[r2SCAN+rVV10] non-crystalline SrTiO3, reaction Sr-O + H2 → Sr-H + H-O of one molecule with one Sr-O bond, single typical site, bond length 2.36 Å, first shell of target Sr: 8 O, of leaving O: 1 Ti and 3 Sr, angles to the bond at O: 102°, 110°, 118° (remark: this method missed its lab check on reaction energies; a learned potential made the glass; other bonds change too; the search is unsure in glasses with a metal; reducing the cations instead may be far more favourable; the attacked bond doesn't fully break): free energy of reaction (each gas at 1 bar, 25 °C) = 1.90 eV, free energy of reaction (each gas at 1 bar, 400 °C) = 2.39 eV, free energy of reaction (each gas at 1 bar, 900 °C) = 3.04 eV
[DFT-HSE06] α-Al2O3 (R-3c), Ga on Al's site next to La on Al's site, charge -1, spin 1/2, about C1 symmetry, nucleus: O with 3 Al at 1.79 to 1.91 Å and 1 Ga at 2.00 Å, 2.0 Å from the atom with the most spin (remark: this charge is never the stable one): principal ¹⁷O hyperfine value (smallest in size) = -124 MHz, principal ¹⁷O hyperfine value (middle in size) = -124 MHz, principal ¹⁷O hyperfine value (largest in size) = -169 MHz, core-polarization part of the isotropic ¹⁷O hyperfine coupling = 10.1 MHz
[PBEsol ΔSCF on r2SCAN+rVV10 geometries] clean (001) face of HfO2 in the monoclinic phase, surface Hf atom (bonded to 5 O, and to O of the adsorbate; 0.8 Å below the adsorbate-free surface's top heavy atom; one of 2 alike) beside intact adsorbed O3, at a coverage of 0.95/nm² (remark: its lab check passed, but had no case like this; the surface is metastable, as it has a lower form; at best metastable, as a reacted form is lower; a bond of the surface opens; less sure for a transition metal in a compound): core-level Hf 4f7/2 binding-energy shift (relative to the substrate's own line) = 0.02 eV
[transition-state theory on r2SCAN+rVV10] non-crystalline GeSe2, reaction Ge-Se + H2O → Ge-OH + H-Se of one molecule with one Ge-Se bond, site selected as typical, Ge–Se distance 2.36 Å, first shell of 4 Se for the attacked Ge and 2 Ge for the leaving Se, Ge–Se–Ge = 95° (remark: not checked against measurements; a learned potential made the glass; may be several orders of magnitude too high; a higher saddle may lie on the way; no tunnelling or back reaction): log10 of the rate constant in s⁻¹ (once the molecule is beside the bond, 25 °C) = -7.6, log10 of the rate per bond in s⁻¹ (in equilibrium with the gas at 1 bar, 25 °C) = -7.6
[LDA on PBEsol geometries] tetragonal Ru2Al3 intermetallic (I4/mmm), randomly distributed substitutional Ru on Al sites, 5% Al-site defects, equivalent to 3.0 in every 100 lattice sites, spins initialized ferromagnetically (remark: relaxed without spin): density of states at the Fermi level = 0.40 states/(eV atom)
[G0W0@ωB97X-D3(BJ)//ωB97X-D3(BJ)] gaseous TeH(NMe2), name: (dimethylamido)hydridotellurium (remark: not checked against measurements): binding energy of occupied level 8 (counted from the highest, with levels of like energy grouped) = 15.8 eV, binding energy of occupied level 9 (counted from the highest, with levels of like energy grouped) = 19.0 eV, binding energy of occupied level 10 (counted from the highest, with levels of like energy grouped) = 21.1 eV, binding energy of occupied level 11 (counted from the highest, with levels of like energy grouped) = 23.1 eV, binding energy of occupied level 12 (counted from the highest, with levels of like energy grouped) = 27.9 eV
[optB88-vdW//rev-vdW-DF2] the reaction Ru(cymene)(tmm)* → Ru(cymene)* + tmm* on Ru(0001) precovered with 7.5 NH per nm², 1.59 nm² cell, cymene: p-cymene, tmm: trimethylenemethane (remark: the same calculation in rev-vdW-DF2 missed its lab check on clean surfaces' barriers; the layer has a lower arrangement that the search missed; the layer rearranges into a lower form than its reference; only an estimate, as no saddle converged): activation barrier from the adsorbed reactant = 2.52 eV, energy of the transition state relative to the gas-phase reactant = 1.30 eV
[DFT-r2SCAN] monoclinic YAl3N4 (yttrium aluminum nitride) (Cm), Au(Y), ordered alloy: Bader charge of the Au atom (defect charge +2) = -0.07 e, Bader charge of the Au atom (defect charge 0) = 0.42 e, Bader charge of the Au atom (defect charge -1) = 0.23 e, Bader charge of the Au atom (defect charge -2) = -0.04 e
[DFT-HSE06] nitrided SiO2 on Si0.75Ge0.25(110) strained to Si, O atom (bonded to 2 Si at 1.62 to 1.63 Å with an angle of 133°; 1.6 Å from the defect's centre; 5.6 Å into the amorphous SiO2 from the interface) at a Si dangling bond (backed by three O) (charge 0; spin moment 1 μB; 6.1 Å into the amorphous SiO2 from the interface) in a stack (remark: one small model of the interface): intrinsic-atomic-orbital (IAO) charge of O (ground state) = -0.91 e
[r2SCAN molecular dynamics] Cl-modified Si(100) (10.2 Cl nm⁻² added to the bare p(2×2) buckled-dimer reconstruction), one impact of a neutral 15 eV Ar atom, normal-incidence trajectory, lateral offset 1.55 Å from Cl (0.7 Å below top) and 1.81 Å from Cl (1.9 Å below top), T = 0 K, depths from the top host atom (positive into the slab) (remark: the total energy wasn't well conserved; one trajectory, not a mean): kinetic energy of the slab (at 1.3 fs) = 0.00 eV, kinetic energy of the slab (at 8.9 fs) = 0.00 eV, kinetic energy of the slab (at 16.6 fs) = 0.01 eV, kinetic energy of the slab (at 24.6 fs) = 0.25 eV, kinetic energy of the slab (at 29.9 fs) = 1.01 eV, kinetic energy of the slab (at 33.6 fs) = 1.87 eV
[RPBE//r2SCAN+rVV10] α-AlF3(01-12) at the pentacoordinated surface site, reaction Al(tfac)* + F* + Htfac(g) → Al(tfac)2* + HF(g) (tfac = trifluoroacetylacetonate) at a top Al atom (originally bonded to 5 F), A = 1.92 nm² per surface cell (remark: not checked against measurements; a state may be metastable): reaction energy of the ligand's uptake = 2.11 eV
[RPBE] cubic NiAl intermetallic (Pm-3m), shear plane (110), shear direction [1-10], remaining stresses zero (remark: the same calculation in r2SCAN missed its lab check; in r2SCAN an instability sets in before the peak): ideal shear strength (first peak of the true stress) = 17.5 GPa
[r2SCAN molecular dynamics] SiO2 α-quartz (0001) with 9.7 geminal Si–OH per nm², following replacement of 9.7 OH per nm² with F, one impact of a neutral 50 eV Ar atom, vertical incidence, aimed 0.1 Å from the highest Si, line passing 0.91 Å from an F at z = +1.3 Å and 0.10 Å from an Si at z = 0 (z up from the top), slab 0 K (remark: not checked against measurements; one trajectory, not a mean): kinetic energy of the reflected Ar = 0.79 eV, share of its energy that the reflected Ar keeps = 1.6 %, exit angle of the reflected Ar (from the normal) = 22 degrees, scattering angle of the reflected Ar (from its incident direction) = 158 degrees
[DFT-r2SCAN] amorphous In-Ga-Zn oxide (In:Ga:Zn = 3:1:2), O atom (bonded to 2 In, 1 Ga and 1 Zn; 3.73 Å from the defect) at an O vacancy (charge 0; the missing O was bonded to 3 In and 1 Ga; nearest metals In at 1.9 Å, In at 2.1 Å, In at 2.3 Å, Ga at 2.9 Å and Zn at 3.3 Å) (remark: not checked against measurements; a learned potential made the glass; with the core hole its sign may differ): initial-state O 1s binding-energy shift (relative to its element's mean in the defect-free film) = -0.16 eV, initial-state O 1s binding-energy shift (relative to the same atom without the defect) = 0.01 eV
[DFT-HSE06] 4H-SiC (P63mc), Ta on Si's site, 4H polytype, charge -1, spin 1, on the quasi-cubic site of Si, about C3v symmetry, nucleus: Ta with 5 C at 2.07 to 2.77 Å, part of the defect and with the most spin (remark: transition-metal guests' couplings missed their lab check; much of the isotropic part may be the PAW potential's error; the PAW potential made test molecules' isotropic parts too large; the orbital term is left out, and may be large; the isotropic part lacks core polarization; in a test radical the isotropic part was over 25% off the all-electron value): principal ¹⁸¹Ta hyperfine value (smallest in size) = -167 MHz, principal ¹⁸¹Ta hyperfine value (middle in size) = -210 MHz, principal ¹⁸¹Ta hyperfine value (largest in size) = -210 MHz
[harmonic transition-state theory on optB88-vdW//rev-vdW-DF2] reaction Rh(CH2CHCH2)3* + O* → Rh(CH2CHCH2)2* + CH2CHCH2O* on Rh(111) precovered with 5.7 CO per nm², lateral cell area: 1.57 nm² (remark: the same calculation in rev-vdW-DF2 missed its lab check on clean surfaces' barriers; an adsorbed state may be short-lived; the barrier may be too low, as DFT didn't follow the whole path; DFT didn't follow the whole path): log10 of the forward rate constant in s⁻¹ (200 °C, per site at unit coverages) = -2.5, log10 of the forward rate constant in s⁻¹ (300 °C, per site at unit coverages) = 0.3, log10 of the forward rate constant in s⁻¹ (400 °C, per site at unit coverages) = 2.2
[r2SCAN+rVV10] wurtzite GaN co-doped with Be (8.33% of cation sites) and Sn (8.33% of cation sites), 0 GPa, one Ga40Be4Sn4N48 quasirandom supercell, spatially uniform +P to −P switching through P6_3/mmc (remark: this method missed its lab check; real films switch at far lower fields): intrinsic coercive field from the path's steepest slope (forward) = 33.6 MV/cm, intrinsic coercive field from the path's steepest slope (backward) = 33.5 MV/cm
[DFT-r2SCAN] InSb (F-43m) with Be replacing 6.25% of the In atoms (9.0×10²⁰ cm⁻³), neutral dopants in a periodic supercell, lattice constants fixed at the undoped r2SCAN+rVV10 values, without SOC (remark: not checked against measurements): dopant scattering potential for holes (rms matrix element times cell volume, between states 0.68 Å⁻¹ apart and 0.27 eV from the band edge) = 9 eV Å³
[PBEsol on r2SCAN geometries] Ta2N (P-31m), Hf migration by the vacancy mechanism, on Ta's site, paired with a vacancy of Ta (remark: not checked against measurements; activation energies built on it missed their lab check): migration barrier (within the (001) plane) = 3.70 eV, upper bound on the migration barrier (in all three dimensions) = 4.37 eV, top of the highest hop in which the guest moves (above the lowest guest-vacancy pair) = 3.58 eV
[binary-encounter-Bethe (BEB) theory on G0W0 levels//ωB97X-D3(BJ)] gaseous AlMe2(tBu), name: (tert-butyl)dimethylaluminium (remark: not checked against measurements): electron-impact ionization rate coefficient (Maxwellian electrons, kT = 2 eV) = 5.8e-16 m³/s, electron-impact ionization rate coefficient (Maxwellian electrons, kT = 3 eV) = 4.7e-15 m³/s, electron-impact ionization rate coefficient (Maxwellian electrons, kT = 5 eV) = 3.1e-14 m³/s, electron-impact ionization rate coefficient (Maxwellian electrons, kT = 10 eV) = 1.6e-13 m³/s
[PBE0-D3(BJ)//ωB97X-D3(BJ)] an intermediate of the gas-phase ligand exchange IrHF5 + AlH3 → IrH2F4 + AlH2F, quartet, whose only reacting bonds are the old Ir-F and the new Al-F (remark: not checked against measurements; strong spin-orbit coupling is left out): enthalpy at 298 K relative to the separated reactants = -267.6 kJ/mol
[DFT-PBEsol] S interface diffusion at the Cu(111) ∥ α-quartz SiO2(0001) CSL interface (O-terminated), 4:1 heterointerface supercell, azimuthal angle 0°, misfit strain of 2.8% and 2.8% accommodated in SiO2 (remark: the same calculation in r2SCAN missed its lab check; an idealized interface; may depend on the cell's width): activation energy in the easiest direction minus the bulk's = -0.29 eV, activation energy in the easiest direction minus the bulk's, plus the segregation energy = -1.49 eV
[rev-vdW-DF2 on r2SCAN+rVV10 geometries] non-crystalline ZrO2, reaction Zr-O + H2S → Zr-SH + H-O of one molecule with one Zr-O bond, one bond selected for low E_TS, r = 2.01 Å, CN(attacked Zr) = 6 O, CN(leaving O) = 3 Zr, θ(Zr–O–Zr) = 99° and 151° relative to the bond (remark: the same calculation in r2SCAN+rVV10 missed its lab check on reaction energies; a learned potential made the glass; other bonds change too; the search is unsure in glasses with a metal; the attacked bond doesn't fully break): reaction energy (from the free gas and the empty glass, negative if favourable) = 0.51 eV
[RPBE at r2SCAN's lattice] ordered Hf0.5Zr0.5O2 (Pc), C(O), C1-symmetry defect of charge +3 at a 4-fold coordinated oxygen site, polar orthorhombic structure with alternating (001) layers of hafnium and zirconium: mean distance from C to 2 O neighbours (for the defect's C) = 1.400 Å